First-principles data

We ran r2SCAN meta-GGA on Co1 Ga1 Ni1 Ta1 in P4̄2m (remark: doubtful: it includes the strain energy of another functional's geometry) and found that its formation energy is -0.3 eV/atom.

When Heusler NbCo₂Al in Fm3̄m is calculated with PET-OMat-S (machine-learned potential), the formation energy is -0.4 eV/atom.

We ran DFT (PBEsol) on Gd1 Ge2 Mn1 Ru1 in I4̄m2 and found that its formation energy is -0.6 eV/atom.

We ran DFT-LDA on P2 Se3 in P3̄m1 and found that its formation energy is 0.0 eV/atom.